DFT results

Calculations on a (100) slab of ScZrTi2P2 in I4mm, #107 (t_film = 3.7 Å) with HSE06 (remark: doubtful: it includes the strain energy of another functional's geometry) yield a specific surface energy of 2.09 J m⁻².
Calculations on the N_O defect (2-fold site) in NaInGe2O6 in C2/c, #15 (site fraction 1/24) with r²SCAN (remark: doubtful: two programs disagree under PBEsol) yield a max. atomic spin moment ms of 0.672 Bohr magnetons.
With LDA, we obtain for a (110) slab of TaFe in Pm-3m, #221 (t_film = 4.3 Å) a mean density of states in a window of roughly ±0.2 eV centred on EF of 0.851 states/eV per atom and a max. atomic spin moment ms of 0.000 Bohr magnetons.
Calculations on a (100) slab of CaPdCuGa2 in I-4m2, #119 (t_film = 4.2 Å) with r²SCAN yield an average nearest-neighbor distance of 2.559 angstrom, a slab thickness d between the centres of the outermost atoms of 3.095 angstrom and a shortest interatomic contact of 2.476 angstrom.
With PBEsol, we obtain for the neutral Co_Ni defect in Mo2CoNi in P4/mmm, #123 (32-atom supercell, referenced to the pure elements) an E_form of -0.02 eV.
With MACE-MPA-0 (machine-learned potential), we obtain for PdGeBi in C2/m, #12 a formation energy per atom of -0.22 eV per atom.
Calculations on the neutral Ti_Pd defect in Ti2PdAl8 in P4/mmm, #123 (44 atoms/cell) with PBEsol yield a mean density of states in a window of roughly ±0.4 eV centred on EF of 0.513 states/eV per atom.
Calculations on a (11-20) slab of InSnSb in R3m, #160 (t_film = 4.2 Å) with mBEEF yield a work function of 4.68 eV.
Calculations on the neutral Ga_i defect in ScZnGa5 in P4/mmm, #123 (28 atoms/cell) with HSE06 yield a mean density of states in a window of roughly ±0.4 eV centred on EF of 0.296 states/eV per atom.
Calculations on AgHg2BSe4 in I-4 with LDA yield a volume per atom of 22.8 A^3/atom.
With PBEsol, we obtain for a neutral Cl vacancy in Cs2TeCl4Br2 in I4/mmm (36-atom cell, from the pure elements) an E_form of 1.97 eV.
With r²SCAN, we obtain for the neutral V_In defect (4-fold site) in Sr2Ag4In3Al in P-4m2, #115 (30-atom supercell, referenced to the pure elements) an E_form of 1.17 eV.
Calculations on a (110)-oriented slab of Ta2WCu (thickness t ≈ 9 Å) with MS-B86bl yield a work function of 4.67 eV.
With HSE12, we obtain for SrPb3Cu2O6 in C2, #5 (remark: doubtful) a max. atomic spin moment ms of 0.646 Bohr magnetons.
With r²SCAN+SOC, we obtain for NbMo3Al4 in I4mm, #107 a volume per atom of 15.7 A^3/atom.
With PBEsol, we obtain for a (010) slab of CoPdNi3 in Cm, #8 (t_film = 3.8 Å) a magnetic moment per atom of 0.94 Bohr magnetons per atom.
With HSE06, we obtain for a freestanding sheet of Sb6S4Se2Te3 (remark: doubtful) an EA of 4.21 eV.
With optB88-vdW, we obtain for a neutral Ca vacancy in Ca3Ir4Ge4 in I-43m (33-atom cell, from the pure elements) (remark: doubtful: it includes the strain energy of another functional's geometry) an E_form of 2.41 eV.
Calculations on the Cd_Ag defect in PtAg3 in Pm-3m, #221 (site fraction 1/24) with HSE06 (remark: doubtful: the k-mesh, or the interpolation on it, may be too coarse) yield a mean density of states in a window of roughly ±0.4 eV centred on EF of 0.207 states/eV per atom.
With TM, we obtain for Y2Pd4Sn in R-3m, #166 (remark: doubtful: it includes the strain energy of another functional's geometry) a formation energy per atom of -0.78 eV per atom.
Calculations on Y4NiPd2PtAs4 in Pm, #6 with PBEsol yield a volume per atom of 19.0 A^3/atom.
With PBEsol, we obtain for the Pt_Ni defect in NbFeIrNi in Pmmm, #47 (site fraction 1/8) a mean density of states in a window of roughly ±0.4 eV centred on EF of 0.661 states/eV per atom, a DOS spin polarization near EF of -36.81 %, a total magnetization of the cell of 12.88 Bohr magnetons and a max. atomic spin moment ms of 1.844 Bohr magnetons.
With PBEsol, we obtain for a (001) slab of CaMgTaN3 in P21/m, #11 (t_film = 7.7 Å) a specific surface energy of 1.80 J m⁻².
Calculations on a (100) slab of Sr4Bi2O in I4mm, #107 (t_film = 9.9 Å) with r²SCAN yield a specific surface energy of 0.72 J m⁻².